## ordered Mg₀.₂Zn₀.₈O (#8), neutral Mg on the Zn site (site 1 of 4), relative to the pure elements, supercell of 30 atoms
DFT-r2SCAN results
remark: doubtful: it includes the strain energy of another functional's geometry
E_f: -2.52 eV

## Mo3WS8 (Imm2), neutral Mo interstitial, 24-atom cell, from the pure elements
PET-OMAD-S+D3(BJ) (machine-learned potential) results
remark: doubtful: the cells may differ in a second way, such as a distortion that only some of them made, so their differences needn't come from the stated change
E_f: 1.29 eV

## ordered MgSn₀.₅Si₀.₅N₂ (#82), neutral Mg vacancy (site 2 of 2), relative to the pure elements, supercell of 40 atoms
MACE-MPA-0 (machine-learned potential) results
E_f: 4.99 eV

## ZrSn₂S₆ (zirconium tin sulfide), neutral S vacancy (next to 2 Sn and 1 Zr) in a sheet, relative to the pure elements, supercell of 27 atoms
DFT-PBEsol results
E_f: 1.57 eV

## AuInSe₂ (gold indium selenide), neutral Au vacancy in a sheet, relative to the pure elements, supercell of 36 atoms
PET-OMat-S (machine-learned potential) results
E_f: -0.70 eV

## B2 RuAl (#221), neutral Al on the Ru site, 32-site supercell, μ_Al at the Al-rich limit
PET-OMat-S (machine-learned potential) results
E_f: -1.16 eV

## Cs₂ScAgCl₆ (cesium scandium silver chloride) (#225), neutral Ag on the Cs site, relative to the pure elements, supercell of 30 atoms
PET-OMat-S+D3(BJ) (machine-learned potential) results
E_f: 4.47 eV

## Ga2AlN3 (I-4m2), neutral Ga vacancy, 30-atom cell, from the pure elements
SevenNet-0+D3(BJ) (machine-learned potential) results
E_f: 7.97 eV

## ordered Sn₀.₂₅Ge₀.₇₅ (#115), neutral Sn on the Ge site (next to 4 Ge), 32-site supercell, μ_Ge at the Ge-rich limit
DFT-PBEsol results
E_f: -0.16 eV

## Sb2 Te3 (#62), neutral Te vacancy (site 3 of 3), 40-site supercell, μ_Te at the Te-rich limit
PBE+D3(BJ) results
E_f: 1.43 eV

## W3GeSi5 (Fmm2), neutral Si vacancy (next to 1 Ge, 4 Si and 5 W), 27-atom cell, from the pure elements
DFT-PBE results
remark: doubtful: it includes the strain energy of another functional's geometry
E_f: 2.36 eV

## HfTiPtSe₆ (hafnium titanium platinum selenide) (#156), neutral Pt on the Ti site, relative to the pure elements, supercell of 36 atoms
MACE-MPA-0 (machine-learned potential) results
remark: doubtful: it includes the strain energy of another functional's geometry
E_f: 2.76 eV

## Sc₃In₃GaN₇ (scandium indium gallium nitride) (#8), neutral N vacancy (site 2 of 7), relative to the pure elements, supercell of 42 atoms
DFT-PBE results
remark: doubtful: it includes the strain energy of another functional's geometry
E_f: 1.53 eV

## SrAl2Si2 (P-3m1), neutral Sr-on-Al antisite, 45-atom cell, from the pure elements
PBE+D4 results
remark: doubtful: it includes the strain energy of another functional's geometry
E_f: 1.68 eV

## kesterite Cu₂ZnSiSe₄, neutral Zn on the Si site, relative to the pure elements, supercell of 32 atoms
DFT-PBEsol results
E_f: 0.31 eV

## ordered K₀.₈Na₀.₂Cl (#87), neutral K self-interstitial, relative to the pure elements, supercell of 30 atoms
DFT-PBEsol results
E_f: 1.92 eV

## ordered Ga₀.₆Al₀.₄P₀.₈As₀.₂ (#8), neutral Ga on the P site (site 3 of 4), relative to the pure elements, supercell of 30 atoms
DFT-PBEsol results
E_f: 3.32 eV

## MgO (magnesium oxide) (#225), neutral Mg vacancy, 54-site supercell, μ_O at the O-rich limit
DFT-r2SCAN results
remark: doubtful: it includes the strain energy of another functional's geometry
E_f: 3.25 eV

## InAl3O6 (R3), neutral O interstitial, 40-atom cell, from the pure elements
MACE-MPA-0 (machine-learned potential) results
E_f: 2.61 eV

## SnSi7 (R3), neutral Sn vacancy, 32-atom cell, Si-rich
DFT (LDA) results
remark: doubtful: it includes the strain energy of another functional's geometry
E_f: 3.38 eV

## Hf1 S2 Se2 Sn1 (#156), neutral Sn on the S site (next to 3 Sn), relative to the pure elements, supercell of 24 atoms
DFT-PBE results
remark: doubtful: it includes the strain energy of another functional's geometry
E_f: 1.85 eV

## MgScB₄ (magnesium scandium boride) (#47), neutral Mg vacancy, relative to the pure elements, supercell of 24 atoms
DFT (LDA) results
remark: doubtful: it includes the strain energy of another functional's geometry
E_f: 2.89 eV

## In1 Sb2 Sc1 Te6, neutral In on the Sb site (site 1 of 2) in a sheet, relative to the pure elements, supercell of 20 atoms
DFT-PBEsol results
E_f: -0.24 eV

## defect chalcopyrite ZnGa2Te4 (I-4), neutral Ga vacancy (site 1 of 2), 35-atom cell, from the pure elements
PET-OMat-S (machine-learned potential) results
E_f: 2.58 eV

## ordered Ge₁.₅Si₁.₅N₄ (#174), neutral interstitial Li, relative to the pure elements, supercell of 28 atoms
DFT-PBEsol results
E_f: 1.24 eV

## MgZnGe2O6 (R3), neutral Ge vacancy (site 1 of 2), 40-atom cell, from the pure elements
PBEsol+D3(BJ) results
remark: doubtful: it includes the strain energy of another functional's geometry
E_f: 10.76 eV

## CuPt-type GaAs₀.₅Sb₀.₅, neutral As on the Sb site, relative to the pure elements, supercell of 28 atoms
PBE+D3 results
remark: doubtful: it includes the strain energy of another functional's geometry
E_f: -0.62 eV

## K2PtCl6-type Rb₂WCl₆, neutral Rb vacancy, relative to the pure elements, supercell of 36 atoms
SevenNet-0 (machine-learned potential) results
E_f: 2.97 eV

## CaCuP (calcium copper phosphide) (#194), neutral Ca vacancy, relative to the pure elements, supercell of 24 atoms
PET-MAD-S 1.6 (machine-learned potential) results
E_f: 3.81 eV

## beta-Si₃N₄ (#176), neutral N vacancy (site 1 of 2), 28-site supercell, μ_N at the N-rich limit
DFT-PBE results
E_f: 5.56 eV

## AlInO₃ (aluminum indium oxide) (#155), neutral In vacancy, relative to the pure elements, supercell of 40 atoms
DFT-PBEsol results
E_f: 7.35 eV

## Hf1 O8 Si1 Zr2 (#35), neutral Hf on the Zr site (site 1 of 2), relative to the pure elements, supercell of 24 atoms
MACE-MPA-0 (machine-learned potential) results
E_f: -0.60 eV